Calculated properties

According to r²SCAN, HfIrSn (space group P-62m, hexagonal) has a wavelength at the reflectance minimum of 740 nm and a reflectivity at the dip of 44 %. At the r²SCAN level, ScTl (space group P4/mmm, tetragonal) shows a wavelength at the reflectance minimum of 720 nm and a reflectivity at the dip of 49 %. At the r²SCAN level, TiPdZn₆ (space group P4/mmm, tetragonal) shows a wavelength at the reflectance minimum of 630 nm and a reflectivity at the dip of 54 %. At the r²SCAN level, Sr₂ZnGa₄Ge₃ (space group P-4m2, tetragonal) shows a wavelength at the reflectance minimum of 410 nm and a reflectivity at the dip of 56 %. At the r²SCAN level, HfTiCSe (space group P6₃mc, hexagonal) shows a wavelength at the reflectance minimum of 440 nm and a reflectivity at the dip of 30 %. At the r²SCAN level, W₂Mn₂Fe₂GaAl (space group P-4m2, tetragonal) shows a wavelength at the reflectance minimum of 460 nm and a reflectivity at the dip of 50 %. At the r²SCAN level, Chevrel phase CaMo₆S₈ shows a wavelength at the reflectance minimum of 460 nm and a reflectivity at the dip of 38 %. At the r²SCAN level, Mg8Ni2In3 (space group Cmmm) shows a wavelength at the reflectance minimum of 670 nm and a reflectivity at the dip of 69 %. At the r²SCAN level, La₂GeSi (space group Amm2, orthorhombic) shows a wavelength at the reflectance minimum of 460 nm and a reflectivity at the dip of 42 %. At the r²SCAN level, Ba2Pd2Cu (space group Immm) shows a wavelength at the reflectance minimum of 540 nm and a reflectivity at the dip of 40 %. According to r²SCAN, RuZn₃ (space group I4/mmm, tetragonal) has a wavelength at the reflectance minimum of 580 nm and a reflectivity at the dip of 46 %. According to r²SCAN, MnNiCuGa (space group F-43m, cubic) has a wavelength at the reflectance minimum of 440 nm and a reflectivity at the dip of 41 %. According to r²SCAN, V₇Al (space group Cmmm, orthorhombic) has a wavelength at the reflectance minimum of 480 nm and a reflectivity at the dip of 51 %. At the r²SCAN level, LiSr₂Pt₄Si₃ (space group P-4m2, tetragonal) shows a wavelength at the reflectance minimum of 400 nm and a reflectivity at the dip of 36 %. At the r²SCAN level, CaPtIn (space group Pnma) shows a wavelength at the reflectance minimum of 560 nm and a reflectivity at the dip of 46 %. At the r2SCAN+rVV10 level, CuSnSb₂ (space group I-42d, tetragonal) shows a wavelength at the reflectance minimum of 620 nm and a reflectivity at the dip of 32 %. According to r²SCAN, Ce₂Zn₅Sn (space group Cmcm, orthorhombic) has a wavelength at the reflectance minimum of 460 nm and a reflectivity at the dip of 47 %. According to r²SCAN, Cr₂CoRh (space group Pmmm, orthorhombic) has a wavelength at the reflectance minimum of 650 nm and a reflectivity at the dip of 51 %. At the r²SCAN level, La2Rh4ZnSi3 (space group P-4m2) shows a wavelength at the reflectance minimum of 470 nm and a reflectivity at the dip of 44 %. According to r²SCAN, Zr₁₂InAl₃ (space group P4/mmm, tetragonal) has a wavelength at the reflectance minimum of 630 nm and a reflectivity at the dip of 53 %. At the r²SCAN level, TiTaNbRh (space group F-43m) shows a wavelength at the reflectance minimum of 740 nm and a reflectivity at the dip of 61 %. At the r²SCAN level, BaZn₂Ge₂ (space group P4/nmm, tetragonal) shows a wavelength at the reflectance minimum of 750 nm and a reflectivity at the dip of 43 %. At the r²SCAN level, Hf9InAl2 (space group P4/mmm) shows a wavelength at the reflectance minimum of 690 nm and a reflectivity at the dip of 56 %. According to r²SCAN, D024 TiPd3 (space group P63/mmc) has a wavelength at the reflectance minimum of 470 nm and a reflectivity at the dip of 62 %.